DFT results

1. hafnium beryllium boride HfBeB in P6₃/mmc: linear response in PBEsol λ_e-ph 0.40
2. La₂Cu intermetallic in C2/m: linear response in PBEsol λ_e-ph 1.10
3. Nb2Be in I4/mcm: linear response in PBEsol λ_e-ph 0.59
4. strontium rhodium arsenide SrRh₆As₄ in P-6m2: linear response in PBEsol λ_e-ph 0.40
5. Zr₂Ta₅In intermetallic in P4/mmm: linear response in PBEsol λ_e-ph 1.01
6. La₆YTh intermetallic in Fm-3m: linear response in PBEsol λ_e-ph 1.65
7. platinum cadmium antimonide Pt₅CdSb in P4/mmm: linear response in PBEsol λ_e-ph 0.24
8. 1T-iridium ditelluride: linear response in PBEsol λ_e-ph 0.77
9. indium germanide InGe₇ in P-43m: linear response in PBEsol λ_e-ph 0.58
10. LuCu₄Ag intermetallic in F-43m: linear response in PBEsol λ_e-ph 0.28
11. calcium lanthanum antimonide CaLa₃Sb₂ in I4mm: linear response in PBEsol λ_e-ph 0.64
12. pyrite-type rhodium disulfide: linear response in PBEsol λ_e-ph 1.47
13. Ti2Cd in I4/mmm: linear response in PBEsol λ_e-ph 0.40
14. 1T-rhodium ditelluride: linear response in r2SCAN λ_e-ph 0.86
15. L1₀-ordered AgAu: linear response in PBEsol λ_e-ph 0.14
16. lithium aluminum silicide LiAlSi in P4/nmm: linear response in PBEsol λ_e-ph 0.37
17. hafnium zirconium nitride HfZr₂N₃ in R-3m: linear response in PBEsol λ_e-ph 0.53
18. thallium lead sulfide TlPb₆S₇ in R-3: linear response in r2SCAN λ_e-ph 0.99
19. ScGeH in Cmcm: linear response in PBEsol λ_e-ph 0.38
20. As₂S₂Ta in R3m: linear response in PBEsol λ_e-ph 0.82
21. Nb₅Bi₂ intermetallic in I4/mmm: linear response in PBEsol λ_e-ph 0.61
22. calcium osmium boride CaOsB in P4/nmm: linear response in PBEsol λ_e-ph 0.41
23. BaAu₂ intermetallic in P6/mmm: linear response in PBEsol λ_e-ph 0.30
24. ThRh2Ge2 in I4/mmm: linear response in r2SCAN λ_e-ph 0.49